DFT (PBEsol) predicts that the (001) surface of Pb3SSe2 (Immm) (19.2 Å film) (remark: doubtful: the gap is so narrow that the bands may be crossed or inverted) has a computed smallest direct gap of 0.130 eV. DFT (PBEsol) predicts that Ge2Bi2Te5 (Cm) has a mean distance from Bi to its 6 nearest neighbours of 3.100 Å. DFT (PBEsol) predicts that O at the F position in caesium hexafluoroplatinate(IV) (Fm3̄m, #225) (doped with 4.17% oxygen) has a lattice constant a of 8.973 Å, a mean distance from the doped site to its nearest neighbour of 1.858 Å and a change in volume per atom of 0.138 %. PET-OMat-S (machine-learned potential) predicts that a neutral Mo vacancy in MoFe3 (P63/mmc) (24-atom cell, Mo-rich) has a formation energy of 3.05 eV. DFT (PBE) gives the (0001) surface of 4H-germanium (P6₃/mmc, #194) (H-capped slab of thickness 6.7 Å) an electron affinity of 4.04 eV. rev-vdW-DF2 gives CrTaSe4 (Pmn21) a volume of 21.8 Å³ per atom. HSE06@PBE predicts that Sn₈SSe₅Te₂ (Pm, #6) has a computed band gap of 0.78 eV. PBE+D3(BJ) gives a nanosheet of aurous iodide (P4₂/ncm, #138) (3L) a cleavage energy of 0.33 J/m². MACE-MPA-0 (machine-learned potential) predicts that Zr substituting for Ti (site 3 of 3) in Ti3Ta3Al2C4 (P3m1) (1 in 12) has a substitution energy of 0.31 eV. DFT-LDA predicts that the (100) surface of Li₄Mg (C2/m, #12) (20.5 Å slab) has a work function of 2.88 eV. MACE-MPA-0 (machine-learned potential) gives the (100) surface of NbAsP (C2/m, #12) (8.0 Å slab) a surface energy of 1.39 J/m². PET-MAD-S 1.6+D3(BJ) (machine-learned potential) predicts that Sb2BiBrI2 (P21) (remark: doubtful: it relaxed to a cell whose proportions differ from the given one's by over 8%; without LO-TO splitting) has a highest zone-center phonon frequency of 160 cm⁻¹.